DFT results

* alpha′-Ag3In (space group Pm-3m), Ti substituting for In, 1 in 8: HSE06 substitution energy E_sub 1.04 eV
* RbLaTl2I6 (space group R3), Cd_{Tl} center (site 1 of 2), 1/6 substitution: PBEsol+D3(BJ) (remark: doubtful: it includes the strain energy of another functional's geometry) substitution energy E_sub 1.42 eV
* ordered LaRuGe0.5Si0.5 (space group P4mm), Al_{Si} center, 1/4 substitution: vdW-DF2 (remark: doubtful: it includes the strain energy of another functional's geometry) substitution energy E_sub 0.13 eV
* Y2CrMoCSi2 (space group Cm), vanadium substitutional on chromium, 1/4 substitution: HSE06 substitution energy E_sub -1.61 eV
* ZnSnSb2 (space group I-42d), Pb_{Zn} center, 1/10 substitution: r²SCAN+rVV10 (remark: doubtful: it includes the strain energy of another functional's geometry) substitution energy E_sub 1.30 eV
* GeS2 (space group Fdd2), Sn_{Ge} center (site 1 of 2), 1/12 substitution: r2SCAN (remark: doubtful: it relaxed to a cell whose proportions differ from the given one's by over 8%) substitution energy E_sub -0.03 eV
* keithconnite (Pd20Te7), Mo_{Pd} center (site 1 of 4), 1/20 substitution: r²SCAN+SOC (remark: doubtful: it includes the strain energy of another functional's geometry) substitution energy E_sub 1.68 eV
* SrNiSi2 (space group R-3m), As substituting for Si, 1 in 16: r²SCAN+SOC (remark: doubtful: it includes the strain energy of another functional's geometry) substitution energy E_sub -0.12 eV
* TaNb2MoS8 (space group P-6m2), Sb substituting for Ta, 1 in 4: PET-OMat-S (machine-learned potential) (remark: doubtful: it includes the strain energy of another functional's geometry) substitution energy E_sub 4.79 eV
* FeAl6 (space group Cmcm), Co_{Al} center (site 3 of 3), 1/24 substitution: r2SCAN substitution energy E_sub 0.40 eV
* CuAlTe2 (space group I-42d), Ni substituting for Cu, 1 in 8: WC (remark: doubtful: it includes the strain energy of another functional's geometry) substitution energy E_sub 0.75 eV
* FrZnAs (space group P-6m2), Ag_{Zn} center, 1/12 substitution: HSE06 substitution energy E_sub 1.21 eV
* BaLaTi2O6 (space group P4/mmm), Hf substituting for Ba, 1 in 4: MACE-MPA-0 (machine-learned potential) substitution energy E_sub 4.07 eV
* ordered Mg0.5Zn0.5Se0.25Te0.75 (space group Pm), Cl_{Se} center, 1/4 substitution: r²SCAN+D3(BJ) substitution energy E_sub 0.74 eV
* rocksalt ZrN (space group Fm-3m), Ca_{Zr} center, 1/27 substitution: rev-vdW-DF2 (remark: doubtful: it includes the strain energy of another functional's geometry) substitution energy E_sub 1.00 eV
* geikielite (MgTiO3) (space group R-3), Be substituting for Mg, 1 in 8: HSE06 substitution energy E_sub 1.24 eV
* MgTi5N6 (space group C2/m), Bi_{Ti} center (site 1 of 3), 1/15 substitution: PBEsol substitution energy E_sub 9.06 eV
* In5Al3P7Sb (space group Pm), N substituting for P (site 7 of 7), 1 in 14: MACE-MPA-0 (machine-learned potential) substitution energy E_sub 1.18 eV
* Sr5BiAs2 (space group Fmmm), Ge_{As} center, 1/8 substitution: SOGGA11 (remark: doubtful: it includes the strain energy of another functional's geometry) substitution energy E_sub 1.46 eV
* InGaSe2 (space group Pmm2), Cd substituting for Ga (site 2 of 2), 1 in 8: MACE-MPA-0+D3(BJ) (machine-learned potential) substitution energy E_sub 0.63 eV
* Ta3NbV2C6 (space group P3m1), W substituting for V (site 2 of 2), 1 in 8: r2SCAN substitution energy E_sub 1.14 eV
* Sr8Bi4OF2 (space group I4/mmm), Se_{Bi} center (14-fold site), 1/8 substitution: PBEsol (remark: doubtful) substitution energy E_sub -0.77 eV
* CoNi3Cu4 (space group P-4m2), Mn_{Co} center, 1/4 substitution: BEEF-vdW (remark: doubtful: it includes the strain energy of another functional's geometry) substitution energy E_sub -0.67 eV
* NaICl2 (space group R-3m), Te_{I} center, 1/7 substitution: r2SCAN substitution energy E_sub 0.96 eV
* PdAl2 (space group Fm-3m), Pb_{Pd} center, 1/16 substitution: OFR2 (remark: doubtful: it includes the strain energy of another functional's geometry) substitution energy E_sub 2.57 eV
* hexagonal WSi2, La_{W} center, 1/9 substitution: PBEsol substitution energy E_sub 3.71 eV
* WCr4Al (space group F-43m), Mn_{Cr} center, 1/16 substitution: vdW-DF-C09 (remark: doubtful: it includes the strain energy of another functional's geometry) substitution energy E_sub -0.18 eV
* Nb2GaC MAX phase (space group P6_3/mmc), Zr_{Nb} center, 1/16 substitution: PBEsol substitution energy E_sub -0.40 eV
* A15 V3Co, Pt_{Co} center, 1/8 substitution: PBEsol substitution energy E_sub -0.82 eV
* TiTa3Nb2C3 (space group P3m1), Mo substituting for Ta (site 1 of 3), 1 in 12: PET-OMat-S (machine-learned potential) substitution energy E_sub 0.55 eV
* SC16 GaAs, Ir_{Ga} center, 1/16 substitution: SevenNet-0 (machine-learned potential) substitution energy E_sub 0.59 eV
* CdIn2S2Se2 (space group C2), Te_{S} center, 1/10 substitution: r²SCAN-L (remark: doubtful: it includes the strain energy of another functional's geometry) substitution energy E_sub 0.57 eV